First-principles data

aqueous-phase [Sn(H₂O)₅]2+, roughly square pyramidal, singlet / B3LYP-D4/C-PCM with no outer waters / length of the shortest Sn–OH₂ bond 2.319 Å / maximum Sn–O(water) bond length 2.507 Å
gas-phase ion-pair formation e⁻ + TeMe(vinyl) → TeMe⁻ + C2H3⁺ + e⁻ / r2SCAN-D4//ωB97X-D3(BJ) (remark: not checked against measurements) / thermochemical threshold Eth(0 K) 9.62 eV